Simulation summary

Task: estimate the r²SCAN result for HgAg2GeS2Te2 (space group C2) (-1.5% [010] uniaxial strain).
Answer: longest distance from Te to its first shell of neighbours 2.833 Å and mean transverse strain 0.618 %

Q: What does r²SCAN give for HgSc2Se2Te2 (space group C2) (-1.5% biaxial strain in the (001) plane)?
A: The longest distance from Te to its first shell of neighbours is 2.808 Å and the strain normal to the (001) plane is 1.445 %.

Task: estimate the r²SCAN result for Zn4BeSe2Te3 (space group Cm) (at a pressure of 3 GPa).
Answer: longest distance from Te to its first shell of neighbours 2.608 Å and change in volume -4.650 %

Q: What does r²SCAN give for AuAsTe4 (space group C2/m) (at a pressure of 1.5 GPa)?
A: The longest distance from Te to its first shell of neighbours is 3.258 Å and the change in volume is -2.182 %.

Task: estimate the r²SCAN result for AlKSeTe (space group I212121) (+3.6% [010] uniaxial strain).
Answer: longest distance from Te to its first shell of neighbours 2.639 Å and mean transverse strain -1.381 %

Task: estimate the HSE result for ordered Cd0.75Zn0.25Te (space group Amm2) (+3% [100] uniaxial strain).
Answer: longest distance from Te to its first shell of neighbours 2.852 Å and mean transverse strain -0.940 %

Task: estimate the r²SCAN result for Cu2SnTe3 (space group Imm2) (at 6 GPa).
Answer: longest distance from Te to its first shell of neighbours 2.791 Å and change in volume -8.894 %

Task: estimate the r²SCAN result for Zn6S2TeSe3 (space group P1) (+1.5% [001] uniaxial strain).
Answer: longest distance from Te to its first shell of neighbours 2.615 Å and mean transverse strain -0.423 %

Q: What does r2SCAN+D3(BJ) give for BiSbTe3 (space group P2/m) (at a pressure of 1 GPa)?
A: The longest distance from Te to its first shell of neighbours is 3.209 Å and the change in volume is -3.043 %.

Q: What does r²SCAN give for TlTeS (space group P1)?
A: The longest distance from Te to its first shell of neighbours is 3.272 Å.

Q: What does HSE give for AgInTe2O8 (space group C2/m) (-1.5% biaxial strain in the (001) plane)?
A: The longest distance from Te to its first shell of neighbours is 1.820 Å and the strain normal to the (001) plane is 1.248 %.

Q: What does r²SCAN give for orthorhombic FeTe2?
A: The longest distance from Te to its first shell of neighbours is 2.565 Å.

Q: What does r²SCAN give for Zn4S2SeTe (space group Pm) (-0.8% uniaxial strain along [100])?
A: The longest distance from Te to its first shell of neighbours is 2.605 Å and the mean transverse strain is 0.192 %.

Q: What does HSE give for Zn4SSeTe2 (space group Cm) (+3% [010] uniaxial strain)?
A: The longest distance from Te to its first shell of neighbours is 2.663 Å and the mean transverse strain is -0.832 %.

Task: estimate the r2SCAN+D3(BJ) result for PtHf2Se3Te3 (space group Cm) (-1% [010] uniaxial strain).
Answer: longest distance from Te to its first shell of neighbours 2.943 Å and mean transverse strain 0.280 %

Q: What does r²SCAN give for Hg2Cd4S3TeSe2 (space group Cm) (-2.4% (001) biaxial strain)?
A: The longest distance from Te to its first shell of neighbours is 2.798 Å and the strain normal to the (001) plane is 2.148 %.

Task: estimate the r²SCAN result for YNaSeTe (space group I212121) (-0.8% (001) biaxial strain).
Answer: longest distance from Te to its first shell of neighbours 3.125 Å and strain normal to the (001) plane 2.516 %

Q: What does rVV10 give for Te4Sb3AsCl4 (space group Cm) (-3% (001) biaxial strain)?
A: The longest distance from Te to its first shell of neighbours is 3.143 Å and the strain normal to the (001) plane is 3.561 %.